First-principles data

beta-Ga2O3 (space group C2/m), C on O's site next to Mg on Ga's site, charge +2, spin 1/2, on the O site with 3 Ga at a mean 1.91 Å and the Ga site with 6 O at a mean 2.00 Å, about C1 symmetry, nucleus: Mg with 5 O at 1.95 to 2.11 Å, part of the defect, 3.64 Å from the atom with the most spin | r2SCAN on HSE06 geometries | ²⁵Mg NQCC: 12.9 MHz | spin density integrated over the atom's Voronoi cell: 0.006 electrons
amorphous In-Zn oxide (In:Zn = 1:3), Zn atom (bonded to 4 O at 1.95 to 2.04 Å), defect-free, quenched sample 7 | LAK on r2SCAN geometries (remark: such values missed their lab check; a learned potential made the glass) | nuclear quadrupole coupling constant C_Q of ⁶⁷Zn: 18.1 MHz
gas-phase dissociative electron attachment e⁻ + InMe(NHtBu) → In(NHtBu) + CH3⁻ | CCSD(T)//ωB97X-D3(BJ) (remark: not checked against measurements) | thermochemical reaction threshold ΔE(0 K): 0.69 eV
zinc-blende ZnS (space group F-43m), S on Zn's site, net spin 1 μB at charge +1 and 0 μB at charge 0 | DD-r2SCAN (remark: such values missed their lab check) | lattice relaxation energy in charge state +1, starting from the relaxed structure of charge state 0: 0.52 eV | S (q = +1, from the q = 0 geometry): 32 | effective vibrational energy ħΩ of the charge +1 state along the +1/0 configuration coordinate: 15 meV | lattice relaxation energy in charge state 0, starting from the relaxed structure of charge state +1: 0.61 eV | S (q = 0, from the q = +1 geometry): 25 | effective vibrational energy ħΩ of the charge 0 state along the +1/0 configuration coordinate: 22 meV
wurtzite OZn, Si_{Zn}–Ag_{Zn} center, q = +1 | r2SCAN meta-GGA (remark: such values missed their lab check) | initial-state O 1s core-level binding energy shift relative to the pristine crystal for an atom 3.7 Å from the defect center: -0.24 eV
Cl on O's site in amorphous In-Ga-Zn oxide (In:Ga:Zn = 3:1:1), at an O site originally bonded to In at 2.10 Å, In at 2.18 Å, In at 2.23 Å, In at 2.40 Å | HSE06 (relaxed in HSE06) (remark: a learned potential made the glass; not checked against measurements; one site in one model; includes a lasting rearrangement of the glass) | Fermi level, counted upwards from the conduction band minimum, at which the ion takes two electrons and parts into a neutral O vacancy and a distant ion (charge +1): 1.39 eV
InGaZnO4 (space group P2/m), W on Ga's site, Ga and Zn ordered in rows, charge +2, spin 1/2, about Cs symmetry, nucleus: In with 6 O at 2.15 to 2.32 Å, 3.73 Å from the atom with the most spin | r2SCAN on HSE06 geometries (remark: sensitive to the k-mesh; the isotropic part lacks core polarization) | isotropic hyperfine coupling constant a_iso for ¹¹⁵In: 99.9 MHz | ¹¹⁵In anisotropic HF coupling A_aniso (A∥ = A_iso + 2A_aniso): 3.93 MHz
ordered Hf0.5Zr0.5O2 (space group Pc, no. 7), Ta_{Hf}–Al_{Hf} center, polar orthorhombic phase, Hf and Zr in alternate (001) planes, charge +1, spin 1/2, about C1 symmetry, nucleus: Hf with 7 O at 2.02 to 2.47 Å, 2.47 Å from the atom with the most spin | HSE06 hybrid DFT | spin density integrated over the atom's Voronoi cell: -0.006 electrons | d-projected spin magnetization within the atom's PAW sphere: -0.006 electrons
aluminum and tantalum co-doped o-HfO2 (Pbcn), dopant contents 6.25% Al and 6.25% Ta of cation sites, epitaxially strained to the (001) plane of the polar phase at -2% biaxial strain, in its own lowest-energy orientation, single Hf28Al2Ta2O64 SQS | r2SCAN meta-GGA (remark: not checked against measurements) | pseudocubic short-axis length: 4.891 Å | pseudocubic lattice parameter b_pc, with a_pc ≤ b_pc ≤ c_pc: 5.151 Å | longest edge of the pseudocubic cell: 5.693 Å
NTa (space group P-6m2, no. 187), decohesion at a (10-10) layer of interstitial carbon atoms, WC structure type, 2.95 C/nm² = 1 per 4 primitive 2D cells, no net cell charge, interplanar spacing at the cut 1.70 Å, terminations N and Ta on the two faces | r2SCAN meta-GGA (remark: r2SCAN probably overstates the clean faces' magnetism) | normal traction T_n at rigid opening δ = 2.2 Å: 2.16 GPa
bare Ru(0001) surface, C atom (bonded to 3 H and O; one of 3 alike) of intact adsorbed Si(nPr)(OMe)3, coverage 0.63 × 10¹⁴ cm⁻² | r2SCAN ΔSCF on r2SCAN+rVV10 geometries (remark: not checked against measurements) | core-level C 1s binding-energy shift (relative to C bonded to 3 H and O in gaseous Si(nPr)(OMe)3, a mean over 3 such atoms, after adding the adsorbate-free surface's work function): -0.66 eV | initial-state part of the C 1s shift (relative to C bonded to 3 H and O in gaseous Si(nPr)(OMe)3, a mean over 3 such atoms, after adding the adsorbate-free surface's work function): 1.77 eV | final-state (screening) part of the C 1s shift (relative to C bonded to 3 H and O in gaseous Si(nPr)(OMe)3, a mean over 3 such atoms, after adding the adsorbate-free surface's work function): -2.43 eV
single interstitial W atom in a-GeSe, charge state q = +3, electron chemical potential at midgap, average over the cells' most stable sites | r2SCAN meta-GGA (remark: not checked against measurements; a learned potential made the glass) | formation energy in the W-rich limit (bulk W reference): 1.91 eV | solution energy with a gas-phase W atom as reference: -6.01 eV
bare (0001) surface of α-quartz SiO2, capped by siloxane (Si–O–Si) bridges, etch step (*O)2SiF2 + HF(g) → (*O)SiF3 + *OH (HF breaking the Si-O back bond; once the site has reacted with 2 HF), cell area 1.44 nm² | r2SCAN+rVV10 | d(Si–F) of the new bond in the product: 1.56 Å | d(O–H) of the new bond in the product: 0.96 Å
hydroxylated (-111)-oriented monoclinic HfO2 surface with 2.3 × 10¹⁴ terminal and 2.3 × 10¹⁴ bridging OH per cm², band of the bend of OH bonded to Hf (one mode per cell) at the reacting site before the step O-H* + MoF6 → O-MoF5* + HF, 1.3 nm² surface cell | rev-vdW-DF2 (remark: such values missed their lab check in r2SCAN+rVV10; other bonds also changed, which the equation doesn't show) | vibrational frequency in the harmonic approximation: 680 cm⁻¹
pristine Ir(111), band of the O-H stretch of weakly hydrogen-bonded OH bonded to two Ir (one mode per cell) at the reacting site after the step H2O → OH* + H* (H2O dissociates at a bond to H), 1.0 nm² surface cell | r2SCAN+rVV10 (remark: such values missed their lab check in r2SCAN+rVV10; the product may have lower forms) | vibrational frequency in the harmonic approximation: 3612 cm⁻¹ | harmonic wavenumber with deuterium substituted for hydrogen: 2629 cm⁻¹
Nb migration along the fcc Rh Σ11 (113)[1-10] symmetric tilt GB | DFT (PBEsol) (remark: the same calculation in r2SCAN missed its lab check) | diffusion activation energy along [1-10], including any defect formation: 2.55 eV | diffusion activation energy along [33-2], including any defect formation: 3.58 eV | activation energy in the easiest direction minus the bulk value: -1.48 eV | Q_gb,min − Q_bulk + E_seg: -1.54 eV
AsIn (space group F-43m, no. 216), sheared along [11-2] on the (111) plane with hydrostatic pressure held at 4 GPa, remaining stresses relaxed, stress and strain referenced to the hydrostatically compressed crystal | r2SCAN meta-GGA | ρv² of the slowest elastic wave under 28% shear strain: 3.5 GPa
sapphire (Al2O3), point defect N_{O}, N↑ − N↓ equivalent to 1 μB at q = 0 and 0 μB at q = -1 | HISS (remark: this method missed its lab check) | (0/−) thermodynamic transition level above the valence band edge: 3.62 eV | (0/−) thermodynamic transition level below the conduction band edge: 5.83 eV
pristine InP(110) surface, etch step SF6(g) → 2 F (each on 1 In) + SF4 (near the surface, with no covalent bond to it) (SF6 breaking its S-F bond), 1.47 nm² supercell | HSE06-D3(BJ)//r2SCAN+rVV10 (remark: not checked against measurements) | binding energy of the reactant on the surface before reaction (negative if bound): -0.29 eV
reaction (Cp)* → cyclo[CCHCHCHCH]* + H* on Si-terminated PtSi(011) (axes b < a < c) precovered with 15.8 Si per nm², supercell area of 1.58 nm² | RPBE//rev-vdW-DF2 (remark: the surface itself rearranges; the layer rearranges into a lower form than its reference; an adsorbed state may be short-lived; the search may have missed a lower arrangement of the layer) | reverse reaction barrier with respect to separately adsorbed products: 1.49 eV
Al3Zr (space group I4/mmm), free-standing 1.27 nm thick (110) film, D023 structure, 9 atomic layers, both faces Al-terminated, 300 K, current along [1-1-1] | PBEsol + non-self-consistent spin-orbit coupling on rescaled r2SCAN geometries (remark: not checked against measurements) | ballistic conductance per width G/W at -0.2 eV relative to the Fermi level: 5.17 G₀/nm | ballistic conductance per width G/W at -0.1 eV relative to the Fermi level: 5.10 G₀/nm | ballistic conductance per width G/W at +0.1 eV relative to the Fermi level: 4.88 G₀/nm | ballistic conductance per width G/W at +0.2 eV relative to the Fermi level: 5.14 G₀/nm
In-Ga-Zn oxide (amorphous, 4:1:1 metal atomic ratio), O atom (bonded to 4 In; 3.94 Å from the defect) at an O vacancy holding two H (charge 0; as two H on metals; the missing O was bonded to 4 In; nearest metals In at 2.1 Å, In at 2.2 Å, In at 2.3 Å, In at 2.4 Å and Ga at 3.2 Å) | r2SCAN meta-GGA (remark: not checked against measurements; a learned potential made the glass; with the core hole its sign may differ) | initial-state chemical shift of the O 1s binding energy from its mean in the defect-free film: 0.51 eV | initial-state O 1s core-level binding energy shift relative to the same atom in the defect-free structure: 0.10 eV
wurtzite GaN, Be_{i}–Cd_{Ga} center, charge +1, C1 but nearly Cs symmetry, local vibrational mode: the 7th highest of 7, in a phonon gap | r2SCAN meta-GGA | squared amplitude of the normalised mass-weighted eigenvector on one N atom at a distance of 1.60 Å from the defect Be: 0.38 | mode kinetic energy fraction on the defect Be: 0.20 | squared amplitude of the normalised mass-weighted eigenvector on one N atom at a distance of 1.67 Å from the defect Be: 0.12 | squared amplitude of the normalised mass-weighted eigenvector on one N atom at a distance of 1.68 Å from the defect Be: 0.10 | mode KE fraction on one Ga (2.21 Å from defect Be): 0.04 | fraction of the mode's kinetic energy on a Ga atom 2.29 Å from the defect's Be atom (larger fraction of 2 such atoms): 0.04
Si(111) with an overlayer of SiO2, Si atom (bonded to 4 O at 1.60 to 1.63 Å; 3.7 Å from the defect's centre; 1.7 Å into the amorphous SiO2 from the interface) at interstitial H (charge 0; spin moment 1 μB; 2.0 Å into the amorphous SiO2 from the interface) in a stack | r2SCAN ΔSCF on HSE06 geometries (remark: atoms' shifts narrowly missed their lab check; one small model of the interface; the mean of any spin-split line; a bond of the stack has broken; the frozen core made Si's shifts 12% too large in test molecules) | Si 2p BE shift vs. the same atom without the defect: 0.01 eV